{"formula": "Pb4TiRuO8", "sg": "Cmmm", "xc": "r²SCAN", "density [g/cm³]": 9.235, "mean distance to the nearest neighbour [Å]": 2.127, "lattice constant a [Å]": 5.597, "lattice constant b [Å]": 12.79, "lattice constant c [Å]": 5.557, "mean distance from the Pb site to its 9 nearest neighbours [Å]": 2.731}
{"formula": "C6H2Cl2O4", "sg": "P21/c", "case": "at 1.5 GPa", "xc": "PET-OMat-S+D3(BJ) (machine-learned potential)", "remark": "without LO-TO splitting", "top optical phonon [cm⁻¹]": 2853}
{"formula": "CoPd2Ni4", "sg": "R3m", "xc": "MACE-MPA-0 (machine-learned potential)", "bulk modulus [GPa]": 195}
{"formula": "Be2F3I", "sg": "Cm", "case": "+1% uniaxial strain along [010]", "xc": "DD-RSH-CAM", "computed band gap [eV]": 8.47}